DFT results

Sc5GeS4, (110) slab, ~12 Å thick ({210} of the parent cubic lattice), outermost Sc replaced by Y
functional: DFT-PBEsol
average nearest-neighbor distance: 2.541 angstrom
z_max − z_min of the atomic positions: 10.93 angstrom
separation between a replacement atom and the closest atom in the rest of the thin film: 2.532 angstrom

rhombohedral Ti3W3Al2 (10-10) surface [R32], film thickness 10.2 Å
functional: DFT-r2SCAN
average nearest-neighbor distance: 2.567 angstrom
slab thickness d between the centres of the outermost atoms: 8.882 angstrom
min. internuclear distance: 2.476 angstrom

hexagonal Ca3PdIn3Ge2 (10-10) surface [P-62m], film thickness 6.3 Å
functional: DFT-r2SCAN
average nearest-neighbor distance: 2.893 angstrom
slab thickness d between the centres of the outermost atoms: 5.255 angstrom
min. internuclear distance: 2.814 angstrom

orthorhombic IrAl3 (001) surface [Cmcm], film thickness 12.7 Å
functional: DFT-r2SCAN
average nearest-neighbor distance: 2.548 angstrom
slab thickness d between the centres of the outermost atoms: 12.06 angstrom
min. internuclear distance: 2.526 angstrom

BaCaF2 [R-3m], (10-10) surface, 5.0 Å film
functional: DFT-r2SCAN
average nearest-neighbor distance: 2.261 angstrom
slab thickness d between the centres of the outermost atoms: 4.174 angstrom
min. internuclear distance: 2.118 angstrom

YScPd2, (110) slab, ~7 Å thick, outermost Pd replaced by Pt
functional: DFT-PBEsol
average nearest-neighbor distance: 2.782 angstrom
z_max − z_min of the atomic positions: 4.997 angstrom
separation between a replacement atom and the closest atom in the rest of the thin film: 2.655 angstrom

hexagonal Hf3Ti3GeSi2 (10-10) surface [P-62m], film thickness 12.1 Å
functional: DFT-r2SCAN
average nearest-neighbor distance: 2.642 angstrom
slab thickness d between the centres of the outermost atoms: 10.68 angstrom
min. internuclear distance: 2.573 angstrom

YScCTe [P63mc], (11-20) surface, 5.5 Å film
functional: DFT-r2SCAN
average nearest-neighbor distance: 2.413 angstrom
slab thickness d between the centres of the outermost atoms: 5.039 angstrom
min. internuclear distance: 2.143 angstrom

Fe3Al2B2 [Cmmm], (110) surface, 14.2 Å film
functional: DFT-PBEsol
average nearest-neighbor distance: 2.084 angstrom
slab thickness d between the centres of the outermost atoms: 13.66 angstrom
min. internuclear distance: 1.730 angstrom

trigonal NaTl2CrCl6 (11-20) surface [P-3m1], film thickness 13.8 Å
functional: DFT-HSE06
average nearest-neighbor distance: 2.551 angstrom
slab thickness d between the centres of the outermost atoms: 13.68 angstrom
min. internuclear distance: 2.324 angstrom

Y3As2Bi [P-3m1], (10-10) surface, 7.2 Å film
functional: DFT-r2SCAN
average nearest-neighbor distance: 2.745 angstrom
slab thickness d between the centres of the outermost atoms: 5.731 angstrom
min. internuclear distance: 2.666 angstrom

rhombohedral V2CGe (11-20) surface [R3m], film thickness 7.4 Å
functional: DFT-r2SCAN
average nearest-neighbor distance: 2.101 angstrom
slab thickness d between the centres of the outermost atoms: 5.943 angstrom
min. internuclear distance: 1.905 angstrom

tetragonal V2PtSi2 (100) surface [P4/mbm], film thickness 6.2 Å
functional: DFT-r2SCAN
average nearest-neighbor distance: 2.345 angstrom
slab thickness d between the centres of the outermost atoms: 5.327 angstrom
min. internuclear distance: 2.333 angstrom

rhombohedral Ta3Ru4Al (11-20) surface [R-3m], film thickness 8.7 Å
functional: DFT-r2SCAN
average nearest-neighbor distance: 2.596 angstrom
slab thickness d between the centres of the outermost atoms: 6.791 angstrom
min. internuclear distance: 2.503 angstrom

MnO2 [Fd-3m], (001) surface, 6.0 Å film
functional: DFT-HSE06
remark: not the ground state
average nearest-neighbor distance: 1.823 angstrom
slab thickness d between the centres of the outermost atoms: 4.191 angstrom
min. internuclear distance: 1.788 angstrom

naquite (iron monosilicide), (001) surface plane, film thickness 4.4 Å
functional: DFT-r2SCAN
average nearest-neighbor distance: 2.319 angstrom
slab thickness d between the centres of the outermost atoms: 3.163 angstrom
min. internuclear distance: 2.280 angstrom

triclinic Pb2AuI7 (100) surface [P-1], film thickness 4.3 Å
functional: DFT-r2SCAN
average nearest-neighbor distance: 2.816 angstrom
slab thickness d between the centres of the outermost atoms: 3.917 angstrom
min. internuclear distance: 2.648 angstrom

trigonal NaAg2TlSe2 (11-20) surface [P-3m1], film thickness 4.5 Å
functional: DFT-HSE06
average nearest-neighbor distance: 2.732 angstrom
slab thickness d between the centres of the outermost atoms: 4.136 angstrom
min. internuclear distance: 2.581 angstrom

cubic Li2PtAl (110) surface [F-43m], film thickness 10.6 Å
functional: DFT-r2SCAN
average nearest-neighbor distance: 2.530 angstrom
slab thickness d between the centres of the outermost atoms: 9.000 angstrom
min. internuclear distance: 2.448 angstrom

hexagonal YTlSeTe (11-20) surface [P-6m2], film thickness 6.3 Å
functional: DFT-HSE06
average nearest-neighbor distance: 2.911 angstrom
slab thickness d between the centres of the outermost atoms: 5.637 angstrom
min. internuclear distance: 2.717 angstrom

MgPb3S3Se [Cm], (010) surface, 4.1 Å film
functional: DFT-HSE06
average nearest-neighbor distance: 2.598 angstrom
slab thickness d between the centres of the outermost atoms: 2.772 angstrom
min. internuclear distance: 2.486 angstrom

Ti3Ru2Sn3 [P-62m], (10-10) surface, 18.8 Å film
functional: DFT-r2SCAN
average nearest-neighbor distance: 2.661 angstrom
slab thickness d between the centres of the outermost atoms: 17.31 angstrom
min. internuclear distance: 2.445 angstrom

Ca2Cu4SiGe [P-3m1], (10-10) surface, 7.1 Å film
functional: DFT-r2SCAN
average nearest-neighbor distance: 2.496 angstrom
slab thickness d between the centres of the outermost atoms: 5.585 angstrom
min. internuclear distance: 2.310 angstrom

monoclinic Pt5Ge2 (110) surface [C2/c], film thickness 9.9 Å
functional: DFT-r2SCAN
average nearest-neighbor distance: 2.436 angstrom
slab thickness d between the centres of the outermost atoms: 8.501 angstrom
min. internuclear distance: 2.361 angstrom